| crystal | symmetry | system | functional | remark | result |
|---|---|---|---|---|---|
| P42/nmc tetragonal Hf₀.₅Zr₀.₅O₂:(Ga,F), Ga on 3.12% of cation sites, F on 1.56% of anion sites | - | fully relaxed Zr₁₆Hf₁₅GaO₆₃F supercell, one special quasi-random structure | PBEsol | not checked against measurements | smallest of the three pseudocubic lattice parameters 5.057 Å; second-longest pseudocubic lattice parameter 5.057 Å; long-axis lattice parameter of the pseudocubic cell 5.183 Å |
| clean monoclinic HfO₂(1̄11) | - | ordered monolayer of the carboxylic acid C13H26O2 (R-COOH → RCOO* + H*, R = dodecyl, H* on a surface anion), grafting density 2.29 molecules/nm², 1 per simulation cell | r2SCAN+rVV10 on rev-vdW-DF2 geometries | this kind of calculation missed its lab check; such changes were mostly too negative | coating-induced vacuum level shift without band bending -1.47 eV |
| reaction Rh(acac)* → Rh* + acac* on Rh(211) | - | acac: acetylacetonate | rev-vdW-DF2 | this method puts whole depositions too far uphill | energy change of the surface reaction, each species adsorbed on its own 0.02 eV |
| SrTiO₃ (perovskite) | - | pseudomorphic (001) layer on SrVO₃, I4cm symmetry | DD-PBE0 on r2SCAN+rVV10 geometries | not checked against measurements | calculated band gap E_g 3.7 eV |
| surface-hydroxylated m-ZrO₂(1̄11) (4.5 OH_br/nm²) | - | surface O atom (bonded to 3 Zr, and to Hf of the adsorbate; 0.6 Å below the adsorbate-free surface's top heavy atom) beside reacted Hf(NEtMe)4 (turned into C12H33HfN4 (with H from the slab, on O and Zr)), θ = 0.75 nm⁻² | HSE06 ΔSCF on r2SCAN+rVV10 geometries | its lab check passed, but had no case like this; other products may be lower | O 1s XPS binding energy referred to the vacuum level of the surface before adsorption and calibrated to a single measured peak 534.46 eV; O 1s binding energy shift relative to the substrate peak -0.17 eV |
| gallium nitride | - | Sb on the Ga site (Sb_Ga), M_tot = 0 μ_B at q = +2, M_tot = 1 μ_B at q = +1 | HSE06 | from an extrapolated curve; such barriers missed their lab check, and real ones can be far lower | classical electron-capture energy barrier from the crossing of the configuration-coordinate curves, initial charge +2 0.00 eV; Marcus-theory energy barrier to electron capture, initial charge +2 0.00 eV; non-radiative hole-capture barrier by Marcus theory, starting from charge state +1 1.28 eV |
| adsorbate-free In₂O₃(111) (bixbyite) | - | reaction In* + ZrCl4(g) → [1 Zr in In's place, with 1 Cl adsorbed]* + InCl3(g) at a top In atom (originally bonded to 5 O), 1.78 nm² surface cell | rev-vdW-DF2//r2SCAN+rVV10 | not checked against measurements | energy of reaction for the conversion -1.92 eV |
| orthorhombic HZO | No. 65 | Bi on the Zr site (Bi_Zr) | HSE06 | - | nearest-neighbor Bi-O distance (charge state +1) 2.08 Å; off-centre displacement of the Bi atom at charge +1 0.00 Å |
| isolated neutral Ga–Hg atom pair | - | lowest electronic state found, head-on collision, vs. center-of-mass energy | scalar-relativistic PBE0 | not checked against measurements | minimum interatomic separation R_min in a collision at 1 eV 2.138 Å; minimum interatomic separation R_min in a collision at 3 eV 1.941 Å; minimum interatomic separation R_min in a collision at 10 eV 1.683 Å; minimum interatomic separation R_min in a collision at 30 eV 1.433 Å; minimum interatomic separation R_min in a collision at 100 eV 1.161 Å; minimum interatomic separation R_min in a collision at 300 eV 0.918 Å |
| single layer of SnS-type SnTe | - | under +4% uniaxial strain along the armchair direction, zigzag lattice constant fixed, relaxed from a polar initial structure | r²SCAN | not checked against measurements | a_armchair 4.877 Å; zigzag-direction cell parameter 4.505 Å; thickness t between the top and bottom planes of atoms 2.92 Å; cation off-centering along the armchair direction 0.410 Å; in-plane P_2D 326 pC/m; metal-ion effective charge averaged over its polar off-centering 5.4 e |
| HBr on Ge(100)-(2×1) bearing an OH–H pair on every dimer in the same-side (non-alternating) arrangement along the row | - | coverage 0.78 per nm², reacted: split into Br (unbound) and H (on O), 1 Br-H bond opened | ωB97M-V//r2SCAN+rVV10 | not checked against measurements; other products may be lower | reactive adsorption energy relative to the gas-phase molecule (negative = exothermic) -0.92 eV |
| gas-phase reaction HfCl2(NH2)2 → HfCl2(NH2) + NH2 | - | - | a collision-limit estimate on ωB97M-V//PBE0-D3(BJ) | not checked against measurements | log10 of the upper limit to the high-pressure-limit rate constant (s⁻¹) at 200 °C -31.1; log10 of the upper limit to the high-pressure-limit rate constant (s⁻¹) at 300 °C -22.6; log10 of the upper limit to the high-pressure-limit rate constant (s⁻¹) at 400 °C -16.6 |
| clean W(110) surface | - | reaction [C5H14NSi]* + HfCl4 → Cl* + [C5H14NSi]HfCl3* at a full inhibitor layer of (dimethylamino)trimethylsilane (bound by SiMe3(NMe2) → SiC5H14N* + ½ H2; 2.0 per nm²), 1.48 nm² supercell | rev-vdW-DF2//r2SCAN+rVV10 | not checked against measurements; the top may be a constrained point on the way into the layer | transition-state energy relative to the separated reactants 0.43 eV |
| gas-phase reaction LaCp2Br → LaCp2 + Br | - | - | ωB97M(2)//PBE0-D3(BJ) | not checked against measurements | bond dissociation energy at 298 K (as an enthalpy) 465.1 kJ/mol |
| hexagonal molybdenum disulfide | No. 194 | 2H phase | r2SCAN+rVV10 | - | Bader charge of S (on the site beside 3 Mo) -0.65 e; Bader charge of Mo (on the site beside 6 S) 1.29 e |
| cubic cobalt disilicide | No. 225 | vacancy on the Si sublattice (V_Si) | r²SCAN | this method missed its lab check on diffusion in compounds | migration energy barrier 1.92 eV; E_a of diffusion including the defect formation energy, stoichiometric compound at 300 °C 4.33 eV |
| pristine TiN(100) | - | C atom (bonded to O and Ru) of intact adsorbed tricarbonyl(2,3-dimethylbutadiene)ruthenium, θ = 0.86 nm⁻² | PBEsol ΔSCF on r2SCAN+rVV10 geometries | its lab check passed, but had no case like this | carbon 1s electron binding energy below the Fermi level after calibration against a single experimental peak 286.46 eV |
| the gas-phase reaction LaCp2(iBu) → LaCp2 + iBu | - | - | a collision-limit estimate on ωB97M-V//PBE0-D3(BJ) | not checked against measurements | log10 of the upper limit to the high-pressure-limit rate constant (s⁻¹) at 200 °C -11.1; log10 of the upper limit to the high-pressure-limit rate constant (s⁻¹) at 300 °C -5.8; log10 of the upper limit to the high-pressure-limit rate constant (s⁻¹) at 400 °C -2.0 |
| V_O defect in amorphous InGaZnO₄ with a low density of 5.53 g/cm³ | - | simulation cell of 168 atoms, sample ID 4, Fermi level at the conduction band bottom, energies vs. ½O₂ | DD-PBE0 | a learned potential made the glass; not checked against measurements | E_form (q = 0, most stable site) 2.30 eV |
| SiH₄/4H-SiC(112̄0) (bare) | - | 0.93 intact molecules per nm² | r2SCAN+rVV10 | at best metastable, as a reacted form is lower in r2SCAN+rVV10 | shortest adsorbate–surface H–Si distance 1.77 Å; largest change in Si-H bond length on adsorption 0.056 Å |
| gaseous MoO2Cl2(OH2)⁺ | - | doublet, cation of: aquadichlorodioxomolybdenum | ωB97X-D3(BJ) | - | minimum center–ligand bond length r(Mo–O) 1.644 Å; longest Mo(center)–O(ligand) distance 2.139 Å; minimum center–ligand bond length r(Mo–Cl) 2.340 Å; longest Mo(center)–Cl(ligand) distance 2.428 Å; bond angle ∠(Cl–Mo–Cl) 65 °; minimum Cl-Mo-O angle 82 ° |
| a-In-Ga-O (cation ratio In:Ga = 2:1) | - | In atom (bonded to 5 O; 2.91 Å from the defect) at interstitial H (charge -1; as a hydroxyl; nearest metals In at 2.5 Å, Ga at 2.5 Å, In at 2.6 Å, In at 2.6 Å and In at 2.9 Å) | HSE06 on r2SCAN geometries | such values missed their lab check, which had only other elements; a learned potential made the glass; it may ionize in a larger cell; metals trap two of the electrons, and in HSE06 such forms are almost never as stable as charge +1; includes a lasting rearrangement of the glass | ¹¹⁵In quadrupolar coupling constant C_Q 268 MHz |
| gas-phase reaction Ge(iBu)4 → Ge(iBu)3 + iBu | - | - | a collision-limit estimate on ωB97M-V//PBE0-D3(BJ) | not checked against measurements | log10 of the upper limit to the high-pressure-limit rate constant (s⁻¹) at 200 °C -14.0; log10 of the upper limit to the high-pressure-limit rate constant (s⁻¹) at 300 °C -7.6; log10 of the upper limit to the high-pressure-limit rate constant (s⁻¹) at 400 °C -3.2 |
| clean (010) face of orthorhombic NiSi (Pnma, shortest axis b) | - | Cl atom (bonded to Si of the surface) of reacted SiH3Cl (split into SiH3 (on Ni and Si) and Cl (on Si)), θ = 0.89 nm⁻² | RPBE ΔSCF on r2SCAN+rVV10 geometries | its lab check passed, but had no case like this; the thin slab distorts; the surface is metastable, as it has a lower form; other products may be lower | chlorine 2p3/2 electron binding energy below the Fermi level after calibration against a single experimental peak 198.75 eV |
| uncharged aqueous species [NbO(NO₃)(OH)₂(H₂O)₂] | - | distorted octahedral, singlet, ligand bound by 1 O; ligand, in any protonation state: nitrate | ωB97M-V/SMD//B3LYP-D4 with no outer waters | - | highest occupied orbital eigenvalue ε_H -10.614 eV; energy of the lowest unoccupied molecular orbital (which may be diffuse) 0.508 eV; continuum solvation energy -147.4 kJ/mol; net dipole moment 8.32 D |
| Al in place of Hf paired with a vacancy of O at the head-to-tail 90° domain wall on (011) in polar orthorhombic (Pca21) Hf0.5Zr0.5O2 | - | a twin that exchanges b and c, by the operation (a,c,b), cations ordered in planes that alternate along a, charge +1, defect at (0, 0, 0) and (0.25, -0.25, -0.25) of the non-polar parent's cell, 3-fold O site, one defect per 75 Å² of wall | LDA on r2SCAN+rVV10 geometries | not checked against measurements; the periodic cell distorts the wall's potential step; the wall slides freely from some places; uncorrected for its images' field, which can attract the wall | binding energy between defect and domain wall, E_b > 0 for attraction 0.706 eV |
| reaction SiCl2CH3* → SiClCH3* + Cl* on Si-terminated ZrSi2(021) (axes c < a < b) | - | - | optB88-vdW//rev-vdW-DF2 | not checked against measurements | energy change of the surface reaction, each species adsorbed on its own -0.47 eV |
| the aqueous equilibrium [Hf(OH)5(H2O)]⁻ ⇌ [Hf(OH)6]²⁻ + H⁺ | - | - | r2SCAN-D4/SMD//B3LYP-D4 with no outer waters and a literature proton hydration energy | the same calculation in ωB97M-V/SMD missed its lab check; the method's mean absolute error on like measurements is 4.0 log units | negative base-10 logarithm of the acid dissociation constant at 25 °C 14.2 |
| clean Mo(110) surface | - | band of the in-plane vibration of H bonded to three Mo (mixed with the up-and-down vibration of H bonded to three Mo; the higher in wavenumber of 2 such; one mode per cell) at the reacting site before the step F* + H* → HF (earlier: HF dissociates at a bond to H), cell area 1.1 nm² | rev-vdW-DF2 | not checked against measurements | infrared band strength per cell for out-of-plane polarisation 0.8 km/mol |
| α-alumina | - | Ge on the Al site (Ge_Al), q = -1, defect density 1×10²⁰ cm⁻³, without phonon-carrier scattering, orientational average | HSE06 (partly with r2SCAN force constants) + T-matrix and Boltzmann transport | the same calculation in r2SCAN missed its lab check on dopants that give free carriers; the defect's scattering is probably a little low | κ_L at 200 K 43.9 W m-1 K-1; κ_L at 400 K 20.3 W m-1 K-1; κ_L at 600 K 14.0 W m-1 K-1 |
| H-occupied O vacancy in amorphous In-Zn oxide with In:Zn = 1:2 | - | net charge 0, bond lengths: H-Zn 1.76 Å, H-In 1.86/2.38 Å, closest H-O contact: 2.43 Å | r²SCAN | a learned potential made the glass | net atomic charge of H from Bader analysis -0.45 e |
| gaseous IrH2Cl(CO)3 | - | - | ωB97X-D3(BJ) | - | magnitude of the dipole moment 4.13 D |